Computed values

Pd3Ni3Ag2AuIn6 (space group #146); DFT-LDA (remark: doubtful: it includes the strain energy of another functional's geometry); formation energy referenced to the P3m1 phases of PdNiAuIn2 and PdNiAgIn2 0.432 meV/atom